## the gas-phase dissociative ionization e⁻ + GaH(OH2) → Ga(OH2)⁺ + H + 2 e⁻
PBE0-D3(BJ)//ωB97X-D3(BJ) results
remark: not checked against measurements
thermodynamic threshold energy at 0 K: 7.91 eV

## Sr2N (R-3m), r2SCAN-optimized geometry
HSE06 results
remark: without dispersion, so weakly bound layers or chains may lie too far apart
ballistic conductance per unit area across the (0001) plane: 0.0641 ×10¹⁵ S/m²
ballistic conductance per unit area across the (10-10) plane: 0.248 ×10¹⁵ S/m²
ballistic conductance per unit area across the (11-20) plane: 0.250 ×10¹⁵ S/m²
ballistic conductance per unit area across the (10-11) plane: 0.246 ×10¹⁵ S/m²

## 4H-SiC(0001) with 1 ML of OH atop Si, after OH-to-F exchange at 6.1 sites per nm², removal of one surface atom as CF4(g), surface area of 0.98 nm² per cell
HSE06//r2SCAN+rVV10 results
remark: not checked against measurements; an upper bound; on the hexagonally stacked one of this polytype's two terraces; the starting surface has a lower form
removal energy at the easiest site found, with any ligands taken from the surface: 15.86 eV

## ZrCl4 adsorbed on the α-cristobalite SiO2 (101) surface (4.9 single silanols nm⁻²), adsorbed as the whole molecule, 0.61 per square nanometre
CCSD(T)-corrected RPA+rSE//r2SCAN+rVV10 results
remark: not checked against measurements
Ead (negative values indicate attraction to the surface): -1.01 eV

## the reaction Mo(CO)(NO)* → Mo(NO)* + CO* on Mo(110)
r2SCAN+rVV10//rev-vdW-DF2 results
remark: this method puts whole depositions too far uphill; a ligand is bound by another atom than usual
reaction energy E_rxn, non-interacting separate adsorbates: 0.70 eV

## amorphous ternary oxide containing gallium and zinc in a mole ratio of 5 to 1, O atom (neighbours Ga at 1.86 Å (which has 3 O), Ga at 1.88 Å (4 O), Zn at 1.97 Å (4 O); 2.98 Å from the defect) at an O vacancy (charge +1; the missing O was bonded to 2 Ga and 1 Zn; nearest metals Ga at 1.5 Å, Zn at 2.3 Å, Ga at 2.4 Å, Ga at 3.0 Å and Zn at 3.5 Å)
HSE06 on r2SCAN geometries results
remark: a learned potential made the glass; this form is never the stable one in HSE06
atomic s spin population ρs in the PAW sphere: 0.006 electrons
p component of the local spin magnetization in the PAW sphere: 0.038 electrons

## exchange reaction MoCl5(g) + SiH2I2(g) → MoCl4I(g) + SiH2ClI(g)
transition-state theory with Eckart tunneling on PW6B95-D3(BJ)//ωB97X-D3(BJ) results
remark: not checked against measurements
common logarithm of the high-pressure limiting rate coefficient in cm³ molecule⁻¹ s⁻¹ at 100 °C: -22.6
common logarithm of the high-pressure limiting rate coefficient in cm³ molecule⁻¹ s⁻¹ at 200 °C: -21.2
common logarithm of the high-pressure limiting rate coefficient in cm³ molecule⁻¹ s⁻¹ at 300 °C: -20.3
common logarithm of the high-pressure limiting rate coefficient in cm³ molecule⁻¹ s⁻¹ at 400 °C: -19.6

## Ag (Fm-3m), Si_Ag at the (111) intrinsic stacking fault
RPBE on rescaled r2SCAN geometries (VASP) results
remark: not checked against measurements
ΔE_seg (site adjacent to the fault plane, nearest position, negative = segregation favored): -0.019 eV

## hydroxylated hexagonal La2O3(0001), with 10.0 OH per nm², surface O atom (bonded to H and 3 La; 0.3 Å below the surface's top heavy atom; one of 10 alike)
r2SCAN on r2SCAN+rVV10 geometries results
remark: one of several forms of this termination; the surface is metastable, as it has a lower form
Bader charge on O in the ground state: -1.38 e
peak-to-peak variation of the initial-state oxygen 1s shift among like atoms: 0.62 eV

## hydroxylated monoclinic ZrO2(-111), with 4.5 bridging OH per nm², reaction hexyne → C6H10* (in which its C bonds to the surface's O; hexyne = 3-hexyne), 1.33 nm² cell, gas at 10 Pa
transition-state theory on rev-vdW-DF2//r2SCAN+rVV10 results
remark: this method missed its lab check on sticking probabilities; the product can fall back, so it assumes a further step that takes 1 s; with estimated vibrations
log10(r_net / s⁻¹) per site at 150 °C, competing reactions neglected: -12.6
log10(r_net / s⁻¹) per site at 250 °C, competing reactions neglected: -13.1
log10(r_net / s⁻¹) per site at 350 °C, competing reactions neglected: -13.4
log10(r_net / s⁻¹) per site at 450 °C, competing reactions neglected: -13.6

## amorphous Ga2O3, O atom (bonded to 4 Ga; to 3 Ga without the defect; 2.70 Å from the defect) at an O vacancy (charge 0; the missing O was bonded to 3 Ga; nearest metals Ga at 1.2 Å, Ga at 1.9 Å, Ga at 2.5 Å, Ga at 3.3 Å and Ga at 3.4 Å)
r2SCAN results
remark: not checked against measurements; a learned potential made the glass; includes a lasting rearrangement of the glass; with the core hole its sign may differ
initial-state O 1s core-level shift (CLS) from the mean O binding energy in the defect-free film: 0.10 eV
change in the atom's initial-state O 1s binding energy on introducing the defect: 0.19 eV

## polar orthorhombic (Pca21) ZrO2 with Be on 3.12% of the cation sites and compensating vacancies on 1.56% of the O sites, (001) film at 0% biaxial strain, one quasi-random Zr31BeO63 cell
LDA results
remark: not checked against measurements
a-axis length: 5.208 Å
b-axis lattice constant: 5.034 Å
lattice parameter c: 5.027 Å

## rhombohedrally stacked H-MoTe2 bilayer (AbA/BcB from bottom to top), out-of-plane pressure of 8 GPa, stacking labeled bottom to top, anions in uppercase
rev-vdW-DF2 results
remark: not checked against measurements
dipole potential step (upper vacuum relative to lower vacuum): -128.6 mV
rigid-layer shear mode frequency: 31.8 cm^-1
rigid-layer breathing mode frequency: 51.6 cm^-1
ΔEVB at K (two highest valence bands): 172 meV
electrostatic potential offset Δφ of the upper layer relative to the lower (averaged over atomic positions): -121.6 mV

## F⁻-induced Si–C bond rupture in Si(OH)3-CH2SiH3 (a molecular model of SiC or SiCO) in aqueous media, microsolvated by 4 extra waters, 1 mol/L etchant, associative route
PBE0-D3(BJ)/SMD//B3LYP-D4 results
remark: this method missed its lab check; the change with temperature is unreliable
log10 of the Eyring rate constant per bond (s⁻¹) at 80 °C and 1 M etchant: -8.8

## [AlF3(H2O)3] dissolved in water, geometry: octahedral, multiplicity: 1
B3LYP-D4/C-PCM with 12 explicit outer waters results
average aluminum–fluorine bond length: 1.796 Å
mean Al–O(water) bond distance: 1.958 Å
number of H-bonds donated by the solute to the outer waters: 6
no. of H-bonds accepted from outer H₂O: 5

## the gas-phase dissociative electron attachment e⁻ + TiF(NMe2) → Ti(NMe2)⁻ + F
CCSD(T)//ωB97X-D3(BJ) results
remark: not checked against measurements
thermodynamic threshold energy at 0 K: 5.81 eV

## bare Ru(0001), surface Ru atom (bonded to 9 Ru, and to I of the adsorbate; level with the adsorbate-free surface's top heavy atom; one of 5 alike) beside reacted SiH2I2 (split into Si (on Ru), 2 × H (on Ru) and 2 × I (on Ru)), coverage 0.99 per nm²
RPBE ΔSCF on r2SCAN+rVV10 geometries results
remark: its lab check passed, but had no case like this; other products may be lower
ruthenium 3d5/2 electron binding energy below the Fermi level after calibration against a single experimental peak: 279.70 eV
EB(Ru 3d5/2) − EB(substrate Ru 3d5/2): -0.30 eV

## clean (110) surface of tungsten, HfCl4 adsorbed on a full inhibitor layer of 1,2,4-triazole (bound by triazole → C2H3N3*; 2.7 per nm²), A = 1.48 nm² per cell
optB88-vdW//r2SCAN+rVV10 results
remark: not checked against measurements
adsorption energy for molecular (undissociated) adsorption, negative if favorable: -1.71 eV

## polar Pca2₁ phase of ZrO2 with 6.25 cat.% Lu and 6.25 cat.% Ta, 0 GPa, Zr28Lu2Ta2O64 quasirandom supercell, single configuration
r2SCAN+rVV10 results
mean Lu charge state from Bader partitioning, positive for electron loss: 2.22 e
mean Zr charge state from Bader partitioning, positive for electron loss: 2.69 e
mean Ta charge state from Bader partitioning, positive for electron loss: 3.04 e
mean O charge state from Bader partitioning, positive for electron loss: -1.34 e

## amorphous InGaZnO4, O atom (bonded to 1 In, 1 Ga and 1 Zn; 2.93 Å from the defect) at an O vacancy (charge 0; the missing O was bonded to 1 In, 2 Ga and 1 Zn; nearest metals In at 1.6 Å, Zn at 2.0 Å, Ga at 2.3 Å, Ga at 2.5 Å and Ga at 2.8 Å)
HSE06 on r2SCAN geometries results
remark: such values missed their lab check; a learned potential made the glass
electric quadrupole coupling constant C_Q of the O-17 nucleus: 4.86 MHz

## a-InGaZnO (In:Ga:Zn = 1:3:2), O atom (neighbours Ga at 1.85 Å (which has 4 O), Zn at 2.05 Å (5 O), In at 2.19 Å (4 O), In at 2.39 Å (6 O); 2.62 Å from the defect) at interstitial H (charge -1; as H on metal; nearest metals In at 1.8 Å, Zn at 2.0 Å, In at 2.8 Å, Ga at 2.9 Å and Zn at 3.2 Å)
r2SCAN results
remark: not checked against measurements; a learned potential made the glass; usually not the lowest form at this charge; without the cell's charged background, about 0.2 eV higher per unit of positive charge; with the core hole its sign may differ
initial-state O 1s core-level shift (CLS) from the mean O binding energy in the defect-free film: -0.29 eV
change in the atom's initial-state O 1s binding energy on introducing the defect: -0.35 eV

## gas-phase dissociative electron attachment e⁻ + MoO2Cl2(NHMe2) → MoO2Cl(NHMe2) + Cl⁻
B2GP-PLYP-D3(BJ)//ωB97X-D3(BJ) results
remark: not checked against measurements
thermodynamic threshold energy at 0 K: 0.07 eV

## dissociation of adsorbed SiBrI into adsorbed SiBr and adsorbed I on the Si-terminated (021) surface of C49-TiSi2 (indexed with a < c < b)
harmonic transition-state theory on r2SCAN+rVV10//rev-vdW-DF2 results
remark: the same calculation in rev-vdW-DF2 missed its lab check on barriers; the saddle has no imaginary mode on a rigid slab
log10 of the forward rate constant in s⁻¹ at 200 °C: 12.0
log10 of the forward rate constant in s⁻¹ at 300 °C: 12.1
log10 of the forward rate constant in s⁻¹ at 400 °C: 12.1
300 °C reverse rate constant per site at unit coverages, log10(k/s⁻¹): 3.0

## Rh_4/WC(0001)-W (clean surface, W-terminated), no reaction with the surface
PBEsol results
remark: the same calculation in r2SCAN+rVV10 missed its lab check; a larger cell may hold a lower, longer shape
energy of the heaped or upright form less the flat-lying form: 3.01 eV

## monoclinic HfO2 (P21/c), vacancy of O, charge +1, spin 1/2, on the O site with 3 Hf at a mean 2.08 Å, about C1 symmetry, nucleus: Hf with 6 O at 2.03 to 2.22 Å, 3.44 Å from the atom with the most spin
DD-PBE0 on HSE06 geometries results
remark: hardly checked against measurements for such a metal; the orbital term is left out, and may be large; the isotropic part lacks core polarization
¹⁷⁷Hf Fermi contact hyperfine interaction: 61.0 MHz
¹⁷⁷Hf anisotropic hyperfine parameter b (A∥ = a + 2b): 9.03 MHz

## GaN with Si3N4 films on its polar faces, Si atom (bonded to 3 N at 1.74 to 1.79 Å and 1 Si at 2.29 Å; 1.5 Å from the defect's centre; 3.4 Å into the amorphous Si3N4 from the interface at the Ga face (0001) of GaN) at an N vacancy (charge +1; 3.7 Å into the amorphous Si3N4 from the interface at the Ga face (0001) of GaN) in a stack
r2SCAN ΔSCF on HSE06 geometries results
remark: atoms' shifts narrowly missed their lab check; one small model of the interface; includes a wider rearrangement of the stack; the frozen core made Si's shifts 12% too large in test molecules
ΔEB(Si 2p) relative to the same atom in the defect-free system: -0.36 eV

## the reaction HCl* → Cl* + H* on Al-terminated Al3Ti(110)
optB88-vdW//rev-vdW-DF2 results
remark: not checked against measurements
reaction energy E_rxn, non-interacting separate adsorbates: -1.36 eV

## the aqueous cleavage of the Si-N bond of Si(NH2)3-NH2 (a cluster model of silicon nitride) by HF2⁻, 3 further explicit waters, etchant at 1 mol/L, associative path
r2SCAN-D4/SMD//B3LYP-D4 results
remark: this method missed its lab check; the change with temperature is unreliable; ωB97M-V's Si-N barriers are far below those from measured etch rates
log10 of the Eyring rate constant per bond (s⁻¹) at 80 °C and 1 M etchant: 7.6

## gas-phase dissociative ionization e⁻ + BMe2(OSiH3) → BMe(OSiH3)⁺ + CH3 + 2 e⁻
B2GP-PLYP-D3(BJ)//ωB97X-D3(BJ) results
remark: not checked against measurements
thermodynamic threshold energy at 0 K: 9.73 eV

## a-InGaZnO (In:Ga:Zn = 1:2:1), O atom (bonded to 1 In, 1 Ga and 1 Zn; 1.69 Å from the defect) at interstitial H (charge -1; as a hydroxyl; nearest metals Zn at 2.3 Å, Zn at 2.4 Å, Ga at 2.5 Å, In at 2.7 Å and In at 3.0 Å)
HSE06 on r2SCAN geometries results
remark: such values missed their lab check; a learned potential made the glass; metals trap two of the electrons, and in HSE06 such forms are almost never as stable as charge +1
electric quadrupole coupling constant C_Q of the O-17 nucleus: 5.72 MHz

## ZrSi2 (Cmcm), 0.2 at.% excess Zr
RPBE + dilute-defect thermodynamics results
remark: the same calculation in r2SCAN missed its lab check on diffusion in compounds; a lower path may exist
Ea = E_f + Em for diffusion along [010] mediated by Si antisite-vacancy pairs at 300 °C, effective value: 12.46 eV
Ea = E_f + Em for diffusion along [010] mediated by Zr antisite-vacancy pairs at 300 °C, effective value: 2.23 eV
apparent activation energy for b-axis diffusion at 300 °C, Zr interstitial mechanism, formation plus migration: 7.76 eV

## corundum (Al2O3), missing Al atom, charge -2, spin 1/2, about C1 symmetry, nucleus: Al with 6 O at 1.91 to 1.93 Å, part of the defect, 3.76 Å from the atom with the most spin
HSE06 results
remark: the isotropic part lacks core polarization
smallest-magnitude principal component of A(²⁷Al): 0.36 MHz
intermediate-magnitude principal component of A(²⁷Al): -0.69 MHz
largest-magnitude principal value of the ²⁷Al hyperfine tensor: -0.70 MHz